Computed values

r2SCAN+U predicts that Mg3Mn2O8 (space group Cmce) has a C11 of 205 GPa, a C12 of 71.4 GPa, a C13 of 72.7 GPa, a C22 of 231 GPa, a C23 of 81.5 GPa and a C33 of 209 GPa.
r²SCAN predicts that Ti6CoAs2 (space group P-62m) has a N(E_F) of 0.58 per eV per atom.
r²SCAN gives Rh₉WNb₂ (space group P4/mmm) an interband ε_2 averaged over 800–2500 nm of 39.
r²SCAN predicts that Pd2Pt (space group I4/mmm) has an average spin moment m_s per Pd site including the moments it induces of 0.36 μ_B and an average spin moment m_s per Pt site including the moments it induces of 0.32 μ_B.
r²SCAN gives AuRu₂CoLa₆ (space group R3) an Im ε_inter at ħω = 0.5 eV of 60, an Im ε_inter at ħω = 0.75 eV of 37, an Im ε_inter at ħω = 1 eV of 35, an Im ε_inter at ħω = 1.25 eV of 32, an Im ε_inter at ħω = 1.5 eV of 30 and an Im ε_inter at ħω = 2 eV of 23.
r2SCAN shifted to the HSE06 gap gives ordered In₀.₅Ga₀.₅N (space group Pmc2₁) a refractive index n (λ → ∞) of 2.43, a high-frequency dielectric constant ε_∞ of 5.91, a n at 589 nm of 2.62, a Δn (long-wavelength limit) of 0.025, a birefringence Δn at 589 nm of 0.106 and a threshold energy for direct absorption of 1 per micrometer of 1.68 eV.
r²SCAN predicts that Mg₃CdC₄O₁₂ (space group R32) has an electron occupation of the 4d subshell per cadmium atom of 10, a Cd 4d-band center vs. VBM (occupied states) of -6.51 eV, an electron occupation of the 2p subshell per carbon atom of 1.4, a C 2p-band center vs. VBM (occupied states) of -6.09 eV, an electron occupation of the 2p subshell per oxygen atom of 4.9 and an O 2p-band center vs. VBM (occupied states) of -3.26 eV.
r2SCAN+rVV10 predicts that UAgNa₂Se₄ (space group P2/m) has an electron occupation of the 4d subshell per silver atom of 9.8, an occupied Ag 4d band centre relative to E_F of -3.59 eV, an electron occupation of the 6d subshell per uranium atom of 2.5, an electron occupation of the 5f subshell per uranium atom of 2.9, an occupied U 5f band centre relative to E_F of -1.03 eV and an electron occupation of the 4p subshell per selenium atom of 4.7.